amorphous SiO2 with 4.1 OH per nm², C atom (in C2F3O2; bonded to 3 F and C) of the adsorbed product of the step OH* + CF3COOH → O2CCF3* + H2O, coverage 0.69 per nm²; r2SCAN+rVV10 (remark: one small patch, and a learned potential made the glass; the surface is metastable, as it has a lower form; the product may have lower forms); minimum C–F bond length: 1.32 Å; d_max(C–F): 1.34 Å; C–C bond length: 1.55 Å; height z (z = 0 at the top heavy atom of the adsorbate-free surface): 0.8 Å
gaseous WPhF5, name: pentafluoro(phenyl)tungsten; ωB97M-V without VV10//ωB97X-D3(BJ); net dipole moment: 3.50 D
Mg/Ti co-doped zinc-blende AlN (12.5% Mg and 12.5% Ti, as fractions of cation sites), no applied stress, one SQS realization with cell contents Al36Mg6Ti6N48; r2SCAN (remark: not checked against measurements); a-axis length: 4.438 Å
tetragonal copper dialuminide [I4/mcm], neutral missing Al atom; r2SCAN (remark: not checked against measurements); formation energy relative to bulk Al: 1.32 eV